Simulation summary

When α-PbO2-type TiO2 with 2 Lu for Ti and 1 O vacancy in 8 formula units (lowest arrangement found, stress-free, space group P1) is calculated with r2SCAN+rVV10 (remark: not checked against measurements; the α-PbO2-type cell is probably only metastable; the α-PbO2-type cell may be better seen as another phase, as it has trigonal-prismatic sites; the α-PbO2-type cell is partly reconstructed; the α-PbO2-type cell's phonons weren't tested), the Δr_max from ideal atomic positions is 1.32 Å.